r²SCAN+rVV10, from the Fermi surface run on PdThN [P4/nmm] finished: mean plasma frequency = 3.86 eV
r²SCAN, from the Fermi surface run on vanadium hemicarbide (V2C) [Pbcn, No. 60] finished: mean plasma frequency = 2.50 eV
r²SCAN+rVV10, from the Fermi surface run on Ti3Ag7Ga2 [P4/mmm] finished: mean plasma frequency = 4.55 eV
r²SCAN, from the Fermi surface run on Li2MnP2 [I-42d, No. 122] finished: mean plasma frequency = 2.09 eV
r²SCAN+rVV10, from the Fermi surface run on Zr2P3S [P4mm, No. 99] finished: mean plasma frequency = 4.94 eV
r²SCAN+rVV10, from the Fermi surface run on zirconium tritelluride (ZrTe3) [P21/m, No. 11] finished: mean plasma frequency = 3.33 eV
r²SCAN+rVV10, from the Fermi surface run on Li5Zn2Al5H4 [R-3m, No. 166] finished: mean plasma frequency = 5.69 eV
r²SCAN+rVV10, from the Fermi surface run on Sc3ReC4 [Immm, No. 71] finished: mean plasma frequency = 2.59 eV